Computed values

FeIr2 (013) [#71] was studied in r²SCAN, where its surface energy equals 2.19 J m⁻².